[r2SCAN] Ba3In2Si2 in Immm: 3p orbital population per Si atom (occupied states) = 3.7, E_F-referenced center of mass of the occupied Si 3p partial DOS = -1.68 eV
[r2SCAN] monoclinic InSbO4 in P2_1/c, no. 14: electron effective mass along a direction 28° from the reciprocal axis c* = 0.21 m_0, electron mass 28° off the a-axis = 0.26 m_0, effective mass of electrons along the crystallographic b axis = 0.27 m_0